Simulation summary

PET-OMat-S (machine-learned potential) run on CoNiSi₄ (C2/m, No. 12), [100] axis strained by -3.6%, remaining dimensions unchanged finished: strain energy per atom = 13.68 meV atom⁻¹, stress along the uniaxial loading direction (positive for tension) = -10.13 GPa
PET-MAD-S 1.6+D3(BJ) (machine-learned potential) run on ordered W₀.₅Mo₀.₅S₁.₅Se₀.₅ (Cm, No. 8), -1% (100) biaxial strain finished: strain energy per atom = 3.353 meV atom⁻¹, average in-plane normal stress (+ tensile, − compressive) = -2.840 GPa
DFT (r2SCAN) run on Cs₃TaO₈ (I4̄2m, No. 121), (110)-plane biaxial strain: +3%, cell clamped out of plane finished: strain energy per atom = 4.956 meV atom⁻¹, average in-plane normal stress (+ tensile, − compressive) = 1.577 GPa
DFT (PBE) run on delafossite copper indium oxide, -3% uniaxial strain parallel to [0001] finished: strain energy per atom = 9.232 meV atom⁻¹, stress along the uniaxial loading direction (positive for tension) = -6.684 GPa